Calculated properties

1. V₆O₁₃ (hexavanadium tridecaoxide) in #12, (001) facet, slab: large: r2SCAN ΔE_CO* (r2SCAN) -0.17 eV